Computed values

Compound, Symmetry, System, Method, Remark, Surface energy γ [J m-2]
scandium palladium oxide (Sc3PdO), Cmcm, "(110) surface plane, slab thickness = 9.5 Å", HSE06 hybrid DFT, doubtful: it includes the strain energy of another functional's geometry, 1.36
Nb5Pd4Au intermetallic, P4/mmm, "(110) surface plane, slab thickness = 7.9 Å", PET-OMAD-S (machine-learned potential), -, 2.22
sodium gallium germanide (Na5GaGe2), P21/m, "(001) surface plane, slab thickness = 8.1 Å", r²SCAN+SOC, doubtful: it includes the strain energy of another functional's geometry, 0.31
scandium zirconium nitride (Sc2Zr2N3), C2/m, "(001) surface plane, slab thickness = 16.3 Å", r2SCAN meta-GGA, -, 2.08
CmAs, Fm-3m, "(001) surface, 14.5 Å film", optB86b-vdW+SOC, doubtful: it includes the strain energy of another functional's geometry, 0.92
Nb2PtGa3 intermetallic, P63/mmc, "(10-10) surface plane, slab thickness = 4.5 Å", DFT (PBEsol), -, 1.88
scandium indium aluminum nitride (Sc2InAlN4), P4/mmm, "(110) surface plane, slab thickness = 4.4 Å", DFT (PBEsol), -, 1.08
ZrCd intermetallic, P4/nmm, "(110) surface plane, slab thickness = 4.3 Å", DFT-LDA, doubtful: it includes the strain energy of another functional's geometry, 1.45
zirconium boride (Zr2B), R3m, "(11-20) surface plane, slab thickness = 7.9 Å", r2SCAN meta-GGA, "doubtful: the cells may differ in a second way, such as a distortion that only some of them made, so their differences needn't come from the stated change", 2.12
Co3Pt4Ni2 intermetallic, C2/m, "(100) surface plane, slab thickness = 7.8 Å", MACE-MPA-0 (machine-learned potential), -, 2.14
SnSeTe, Pnma, "(010) surface plane, slab thickness = 6.0 Å", rev-vdW-DF2, doubtful: it includes the strain energy of another functional's geometry, 0.40
Mn2CuAs2O8, P-1, "(001) surface plane, slab thickness = 18.5 Å", r2SCAN meta-GGA, -, 0.42
Y2CuAl3, Cm, "(010) surface, 11.1 Å film", MACE-MPA-0 (machine-learned potential), -, 1.22
Ti2NbIn intermetallic, Cmcm, "(001) surface plane, slab thickness = 4.7 Å", r2SCAN meta-GGA, "doubtful: the cells may differ in a second way, such as a distortion that only some of them made, so their differences needn't come from the stated change", 1.75
TiNb2Mo intermetallic, F-43m, "(110) surface plane, slab thickness = 6.8 Å", DFT-LDA, doubtful: it includes the strain energy of another functional's geometry, 2.48
titanium molybdenum germanide (Ti2MoGe2), P4/mbm, "(100) surface plane, slab thickness = 13.2 Å", HSE06 hybrid DFT, doubtful: it includes the strain energy of another functional's geometry, 2.48